Simulation summary

r²SCAN gives thallium chloride (TlCl) in Fm-3m an electron band mass of 0.37 m_0. In experiments on TlCl (phase not stated), the electron mass is 0.551 m_e (polaron mass, at 5 K or lower, cyclotron resonance).

r²SCAN gives potassium indium oxide (KInO2) in R-3m an electron band mass of 0.33 m_0.

r2SCAN+rVV10 predicts that potassium gold telluride (KAuTe2) in P4/mbm has an electron band mass of 0.61 m_0.

r²SCAN predicts that monoclinic As2Te3 has an electron band mass of 0.19 m_0. Experiment gives it an electron mass of 0.36 m_e (300 K).

r2SCAN+D4 predicts that LuSI in Pmmn has an electron band mass of 0.72 m_0.

r²SCAN predicts that sodium oxide (Na2O2) in P-62m has an electron band mass of 0.74 m_0.

r2SCAN+rVV10 predicts that intermetallic Ba2Pb in Pnma has an electron band mass of 0.33 m_0.

r²SCAN predicts that thallium indium sulfide (TlIn5S8) in Cm has an electron band mass of 0.59 m_0.

r²SCAN predicts that Ra2BiSbO6 in Fm-3m has an electron band mass of 0.34 m_0.

r2SCAN+rVV10 predicts that BaSiN2 in Cmce has an electron band mass of 0.97 m_0.

r2SCAN+D4 gives molybdenum oxide (MoO3) in P21/c an electron band mass of 0.89 m_0.

r2SCAN+rVV10 predicts that SrCu2GeSe4 in Ama2 has an electron band mass of 0.39 m_0.

r²SCAN gives Ca2MgSi2O7 in P-421m an electron band mass of 0.51 m_0.

r²SCAN gives stishovite (SiO2) in P42/mnm an electron band mass of 0.45 m_0. As measured, SiO2 (amorphous) has an electron mass of 0.5 m_e (film, tunnelling effective mass, thermally grown thin oxide, Fowler-Nordheim tunnelling).

r²SCAN gives strontium zinc oxide (SrZnO2) in I-42d an electron band mass of 0.37 m_0.

r2SCAN+rVV10 gives cesium silver gallium chloride (Cs2AgGaCl6) in Fm-3m an electron band mass of 0.30 m_0.

HSE06 with spin-orbit coupling where it matters gives calcium cadmium phosphide (CaCd2P2) in P-3m1 an electron band mass of 0.15 m_0.

r2SCAN+rVV10 predicts that Hg3Se2Br2 in P-4m2 has an electron band mass of 0.08 m_0.

r2SCAN+rVV10 gives LiSrBi in P63/mmc an electron band mass of 0.37 m_0.

r2SCAN+D4 gives mercury bromide (Hg2Br) in C2/m an electron band mass of 0.18 m_0.

r2SCAN+D4 predicts that LiGe2Cl3 in P-3m1 has an electron band mass of 0.08 m_0.

r2SCAN+rVV10 gives bismuth indium sulfide (Bi3InS6) in R3m an electron band mass of 0.26 m_0.

r²SCAN predicts that Sr2BiTaO6 in P21 has an electron band mass of 1.39 m_0.

r²SCAN predicts that rubidium copper zirconium sulfide (Rb2Cu2ZrS4) in C2/m has an electron band mass of 0.62 m_0.